DFT results

Q: What does DD-r²SCAN give for Sc_La in hexagonal lanthanum(III) oxide (P-3m1) (most stable geometry for each charge state) (remark: not checked against measurements)?
A: The charge-state transition level (1+/0) referenced to the VBM is 1.09 eV, the pressure coefficient of the (+1/0) charge transition level with respect to the valence band edge is -17 meV/GPa and the pressure derivative of the (+1/0) level depth below the conduction-band minimum is 20 meV/GPa.